1. hydroxyl-terminated wurtzite ZnO(0001) with bridging OH at a surface density of 5.6 nm⁻², O atom (in HOZn; bonded to H and Zn, and to Zn of the surface) of the adsorbed product of the step O-ZnEt* + OH → O-Zn(OH)* + Et (earlier: ZnEt2 binds at O-H and loses Et as C2H6), coverage = 0.92/nm2: r2SCAN ΔSCF on r2SCAN+rVV10 geometries (remark: its lab check passed, but had no case like this; the slab has an unscreened polarization field; the slab's own field lowers the top's lines by roughly 0.2 eV against the substrate's; the product may have lower forms) O 1s binding energy (referenced to the vacuum level of the adsorbate-free surface, calibrated to one measured line) 534.80 eV, XPS chemical shift of O 1s from the substrate component 1.52 eV, initial-state component of the O 1s binding energy shift with respect to the substrate line 0.34 eV
2. α-cristobalite SiO$_2$ (101) with silanol number α$_{OH}$ = 4.9 nm⁻² (single silanols), surface O atom (bonded to Si, and to Hf of the adsorbate; 0.3 Å below the adsorbate-free surface's top heavy atom) beside the adsorbed product of the step O-HfCl3* + Me2NNH2 → O-HfCl2(NHNMe2)* + HCl (earlier: HfCl4 binds at O-H and loses Cl as HCl), coverage = 0.61/nm2: HSE06 ΔSCF on r2SCAN+rVV10 geometries (remark: its lab check passed, but had no case like this; the product may have lower forms) O 1s binding energy (referenced to the vacuum level of the adsorbate-free surface, calibrated to one measured line) 536.84 eV, XPS chemical shift of O 1s from the substrate component -1.11 eV
3. hydroxylated monoclinic HfO2(-111), with 2.3 terminal OH and 2.3 bridging OH per nm², surface O atom (bonded to Hf, and to Hf of the adsorbate; accepting an H bond from O; level with the adsorbate-free surface's top heavy atom) beside the adsorbed product of the step O-Hf(NEtMe)3* + O → O-Hf(NEtMe)2(NMeCHMe)* + OH (earlier: Hf(NEtMe)4 binds at O-H and loses NEtMe as HNEtMe), coverage 0.76 per nm²: HSE06 ΔSCF on r2SCAN+rVV10 geometries (remark: its lab check passed, but had no case like this; the product may have lower forms) O 1s binding energy (referenced to the vacuum level of the adsorbate-free surface, calibrated to one measured line) 534.97 eV, XPS chemical shift of O 1s from the substrate component -0.23 eV